HISS predicts that a (110) slab of cubic TaRuCoGa in F-43m, cubic (6.4 Å slab) (remark: doubtful: it includes the strain energy of another functional's geometry) has a surface energy of 2.58 J/m2.
TM predicts that a (101) slab of tetragonal MgZrN₂ in I4₁/amd, tetragonal (4.0 Å slab) (remark: doubtful: it includes the strain energy of another functional's geometry) has a surface energy of 1.65 J/m2.
HSE12 gives the (100) surface of La2Ni2Sn in P4/mbm (11.2 Å film) (remark: doubtful: it includes the strain energy of another functional's geometry) a surface energy of 1.08 J/m2.
LDA predicts that a (110) slab of orthorhombic Zr₂Ni₂In in Cmmm, orthorhombic (15.0 Å slab) (remark: doubtful: it includes the strain energy of another functional's geometry) has a surface energy of 2.15 J/m2.
r2SCAN+SOC gives a (101) slab of tetragonal Mg₂Pd in I4/mcm, tetragonal (10.5 Å slab) (remark: doubtful: it includes the strain energy of another functional's geometry) a surface energy of 1.11 J/m2.
r2SCAN predicts that the (101) surface of Ti6CSb2 in Fm-3m (9.6 Å film) has a surface energy of 1.43 J/m2.
PET-OMat-S (machine-learned potential) predicts that a (100) slab of tetragonal Ti₃GaN in P4/mbm, tetragonal (11.3 Å slab) has a surface energy of 1.90 J/m2.
vdW-DF-cx predicts that the (100) surface of Rb2CrCl4 in I4/mmm (9.9 Å film) has a surface energy of 0.32 J/m2.